- Si: the Si(001) surface with 1 C, 2 O and 3 H added, structure dee4b5: PBEsol relative energy (starting structure = 0) 0.05 eV
- HfO2: monoclinic HfO2 with 1 F and 2 H added, and 1 O removed, in charge state +1, structure 2c8da3: PBEsol relative energy (starting structure = 0) 0.29 eV